{"compound": "monoclinic CdO₇S₂", "space_group": "P2₁/c, #14", "method": "DD-r²SCANH with spin-orbit coupling", "calculated band gap [eV]": 8.99}
{"compound": "cubic AlLuO₃", "space_group": "Ia3̄, #206", "method": "r2SCAN", "net magnetization [μB/atom]": 0.00}
{"compound": "orthorhombic InK₂Li₃Te₄", "space_group": "Pmc2₁, #26", "method": "HSEsol", "E_f [eV/atom]": -1.04}
{"compound": "trigonal AgBr", "space_group": "P3m1, #156", "method": "HSE06", "net magnetization [μB/atom]": 0.00}
{"compound": "tetragonal ClO₄PTi", "space_group": "P4/nmm, #129", "method": "r²SCAN+rVV10", "cell volume per atom [Å3/atom]": 14.4}
{"compound": "scheelite O₄SmV", "method": "r2SCAN", "remark": "4f moments left out", "net magnetization [μB/atom]": 0.00}
{"compound": "orthorhombic F₄LiMo", "space_group": "Cmmm, #65", "method": "r2SCAN", "largest local moment [μ_B]": 1.68, "μ_0M [T]": 0.49}
{"compound": "cubic Cs₃Sb", "expt.": "density = 4.4 g/cm³ (cubic)", "method": "r²SCAN+rVV10", "density ρ [g/cm^3]": 4.61, "E_coh [eV/atom]": 1.86}